Calculated properties

r2SCAN meta-GGA predicts that intermetallic CaAu6Ga [P4/mmm] has an average QTAIM atomic volume of Ca of 13.8 Å^3, an average QTAIM atomic volume of Au of 22.6 Å^3 and an average QTAIM atomic volume of Ga of 12.5 Å^3.
r2SCAN meta-GGA gives SrSbO3 [P21/c] an average QTAIM atomic volume of Sr of 16.6 Å^3, an average QTAIM atomic volume of Sb of 12.1 Å^3 and an average QTAIM atomic volume of O of 14.3 Å^3.
r2SCAN meta-GGA gives intermetallic YAu3 [Fm-3m] an average QTAIM atomic volume of Y of 13.9 Å^3 and an average QTAIM atomic volume of Au of 22.1 Å^3.
r2SCAN+U gives strontium manganese oxide (Sr2MnO4) [I4/mmm] an average QTAIM atomic volume of Sr of 15.8 Å^3, an average QTAIM atomic volume of Mn of 6.5 Å^3 and an average QTAIM atomic volume of O of 12.9 Å^3.